Task: estimate the harmonic transition-state theory on RPBE//rev-vdW-DF2 result for decomposition of adsorbed Ir(C₂H₄)F₅ to adsorbed IrF₅ and adsorbed C₂H₄ on Al/Ir-terminated IrAl(110) (remark: only an estimate, as no saddle converged).
Answer: log10 of the forward rate constant in s⁻¹ at 200 °C 11.0, log10 of the forward rate constant in s⁻¹ at 300 °C 11.6, log10 of the forward rate constant in s⁻¹ at 400 °C 12.1 and log10(k_rev/s⁻¹) at 300 °C, per site at unit coverages 3.1

Q: What does DFT-r2SCAN give for a Zn atom (bonded to 4 O at 1.91 to 2.01 Å) in amorphous InGaZnO₄ with a low mass density of 4.75 g cm⁻³ (quenched structure 7, no defects) (remark: such values missed their lab check; a learned potential made the glass)?
A: The ⁶⁷Zn quadrupolar coupling constant C_Q is 15.7 MHz and the asymmetry parameter of the nuclear quadrupole interaction is 0.22.

Task: estimate the DD-RSH-CAM result for a carbon interstitial in cristobalite-like germanium(IV) selenide in I4̄2d, No. 122 (remark: a lower state may be missing; this method missed its lab check).
Answer: charge-state transition level (0/2+) referenced to the VBM 0.66 eV, charge-state transition level (0/2+) under the CBM 2.22 eV, charge-state transition level (1-/0) referenced to the VBM 2.18 eV, charge-state transition level (1-/0) under the CBM 0.70 eV, charge-state transition level (2-/1-) referenced to the VBM 2.48 eV and charge-state transition level (2-/1-) under the CBM 0.40 eV

Task: estimate the PBE0-D3(BJ)//ωB97X-D3(BJ) result for the gas-phase ion-pair formation e⁻ + MoH → Mo⁺ + H⁻ + e⁻ (remark: not checked against measurements).
Answer: thermodynamic threshold energy at 0 K 8.87 eV

Task: estimate the rev-vdW-DF2 result for the reaction Si2* → 2 Si* on Mo(321) (remark: not checked against measurements; an adsorbate's atoms are at most weakly bonded to each other).
Answer: ΔE_rxn (species adsorbed separately) -0.16 eV

Task: estimate the ωB97M(2)//PBE0-D3(BJ) result for the gas-phase reaction In(acnac)3 → In(acnac)2 + acnac (acnac: 4-methylamino-3-penten-2-onato) (remark: not checked against measurements).
Answer: bond dissociation enthalpy at 298 K 372.4 kJ mol⁻¹

Q: What does rev-vdW-DF2//r2SCAN+rVV10 give for the reaction BuCN → C5H8N* + H* (by C-H scission, on the surface's metal atoms; BuCN = pentanenitrile) on bare TiN(100) surface (1.16 nm² surface unit cell) (remark: not checked against measurements)?
A: The reaction energy from the separated reactants to the adsorbed products is -0.60 eV.

Task: estimate the DFT-PBEsol result for amorphous Ta₃₀Si₄₅N₂₅ (a-Ta₃₀Si₄₅N₂₅) (structure obtained by quenching the liquid) (remark: a learned potential made the glass).
Answer: typical d_NN(N–N) 2.68 angstrom, characteristic distance from N to its nearest Ta neighbour 2.06 angstrom, characteristic distance from N to its nearest Si neighbour 1.80 angstrom, typical d_NN(Ta–Ta) 2.93 angstrom, characteristic distance from Ta to its nearest Si neighbour 2.58 angstrom and typical d_NN(Si–Si) 2.41 angstrom

Task: estimate the LAK on r2SCAN geometries result for an O atom (bonded to 2 In and 2 Zn at 1.94 to 2.20 Å) in amorphous In-Ga-Zn oxide (In:Ga:Zn = 2:1:2) (defect-free, quenched sample 3) (remark: such values missed their lab check; a learned potential made the glass).
Answer: ¹⁷O quadrupolar coupling constant C_Q -0.76 MHz

Q: What does ωB97M-V//ωB97X-D3(BJ) give for gaseous AsOBr2 (name: dibromooxoarsenic)?
A: The energy change on structural relaxation of the anion after vertical electron attachment is -0.57 eV.

Task: estimate the LAK result for Na₃Cu₄S₄ in Pbam, No. 55 (r²SCAN meta-GGA geometry, axes labelled b, a, c from longest to shortest).
Answer: ballistic conductance per unit area across the (111) plane 0.298 ×10¹⁵ S/m²

Task: estimate the RPBE result for moly disilicide in I4/mmm, No. 139 (C11b phase, (001) equibiaxial tensile strain, relaxed along the plane normal).
Answer: average in-plane true stress at 0.8% biaxial strain 3.54 GPa, average in-plane true stress at 2% biaxial strain 8.43 GPa, average in-plane true stress at 4% biaxial strain 15.4 GPa, average in-plane true stress at 6% biaxial strain 21.0 GPa, average in-plane true stress at 8% biaxial strain 25.3 GPa and average in-plane true stress at 10% biaxial strain 28.4 GPa

Q: What does ωB97M-V/SMD//B3LYP-D4 give for Si–O bond cleavage in Si(OSiH₃)₂(OH)-OSiH₃ (SiO₂ cluster model) by OH⁻ and N(CH₃)₄⁺ in aqueous solution (3 additional explicit water molecules, 1 M preassociated etchant, associative pathway) (remark: this method missed its lab check; the change with temperature is unreliable)?
A: The Gibbs free energy of activation ΔG‡ at 80 °C for the greatest climb from the reactants or any previously reached minimum is 66.0 kJ mol⁻¹ and the log10 of the per-bond transition state theory rate in s⁻¹ at 80 °C with 1 M preformed etchant complex is 3.1.

Q: What does ωB97M-V without VV10//ωB97X-D3(BJ) give for gaseous GaClI2 (name: chlorodiiodogallium)?
A: The permanent electric dipole moment is 0.88 D.

Task: estimate the RPBE//rev-vdW-DF2 result for the reaction SiI* → I* + Si* on Si-terminated TaSi2(10-12) (remark: the saddle is mainly another motion than the bond's breaking).
Answer: forward barrier E_a,fwd, referenced to the adsorbed reactant 0.58 eV

Task: estimate the PBEsol + Boltzmann transport result for LiPdIn2 in Fm-3m (remark: the same calculation in r2SCAN missed its lab check).
Answer: phonon-limited electron mean free path at 295 K, calculated as ρλ divided by the phonon-limited resistivity 12.3 nm and current-weighted electron MFP at 295 K 13.4 nm

Q: What does PBEsol on r2SCAN geometries give for substitutional copper on an titanium site in a-TiB₂ (sample mean, one value per site) (remark: not checked against measurements; a learned potential made the glass; sites were chosen for an easy hop of the host's atom)?
A: The migration barrier into a neighboring Ti vacancy is 0.56 eV.

Q: What does a collision-limit estimate on PBE0-D3(BJ) give for the gas-phase reaction SOCl2 → SOCl + Cl (remark: not checked against measurements)?
A: The log10 of an upper bound on the high-pressure rate constant in s⁻¹ at 200 °C is -6.8, the log10 of an upper bound on the high-pressure rate constant in s⁻¹ at 300 °C is -2.7 and the log10 of an upper bound on the high-pressure rate constant in s⁻¹ at 400 °C is 0.2.

Task: estimate the HSE06-D3(BJ)//r2SCAN+rVV10 result for the reaction SiH4(g) → SiH3* + H* (dissociative adsorption) at the two atoms of one dimer (bare Si and bare Si) on clean Si(001)-2×1, with one Ga atom just under the site (2.36 nm² cell) (remark: r2SCAN+rVV10 missed its lab check on barriers).
Answer: activation energy from the adsorbed state 0.30 eV, transition-state energy relative to the separated reactants -0.20 eV and reverse activation barrier E_a(rev) 2.10 eV

Q: What does r2SCAN+rVV10//rev-vdW-DF2 give for Al(CH3CH(CH2)CH3)(acac) adsorbed on Al-terminated θ-CuAl2(001) (acac: acetylacetonate) (remark: the same calculation in rev-vdW-DF2 missed its lab check)?
A: The formation energy relative to Al(s), CH₄(g), H₂O(g) and H₂(g) is 5.03 eV.

Q: What does DD-r2SCAN + one-dimensional multiphonon theory with HSE06 coupling give for calcium incorporated on the gallium sublattice complexed with a hydrogen interstitial in gallium mononitride (M_tot = 1 μ_B at q = +1, M_tot = 0 μ_B at q = 0) (remark: from an extrapolated curve; such values missed their lab check badly, and real capture can be far faster)?
A: The σ_p(T = 300 K) for direct multiphonon capture of a hole at a defect of charge 0 is 1.2e-14 cm².

Q: What does B3LYP-D4/C-PCM give for F⁻ attack on a Ga(OH)F(H₂O)-OGa(OH)₂(H₂O) cluster representing Ga₂O₃ with Ga–O bond rupture in aqueous medium (with 3 extra explicit water molecules and 1 M etchant, route where the new group first attaches to the metal) (remark: this method missed its lab check; the metal has fewer neighbors than in many solids, so may react far more easily than its film; the metal may hold too few waters; ωB97M-V's barriers on metals are below measured ones; forms with a further bridge, which can be much lower, were left out)?
A: The free-energy increase ΔG at 25 °C between the two states identified by ωB97M-V as setting the barrier is 21.9 kJ mol⁻¹.

Task: estimate the PBE0-D3(BJ) on r2SCAN+rVV10 geometries result for the reaction P=O + H2O → P(OH)-OH of one molecule with one P=O bond in Si₃₂P₄O₇₄ supercell representing PSG with Si/P = 8 (selected typical bond: 1.45 Å, bonds from target P to O: 1.45, 1.55, 1.55 and 1.59 Å, coordination of the double-bond O: 1 P) (remark: barely checked against measurements; the glass is a bond-switching model; probably about 0.2 eV too low, to judge by coupled cluster on molecules).
Answer: transition-state energy relative to the gas-phase molecule and pristine glass 1.20 eV and energy barrier relative to the most stable pre-reaction complex at the bond 1.67 eV

Q: What does rev-vdW-DF2 give for Ti_Ru in RuAl(100) (Al-terminated, site depth 4.3 Å) (remark: this method missed its lab check on pure metals)?
A: The E_sub (Ti replacing Ru, solid Ti and Ru as references) is -0.13 eV.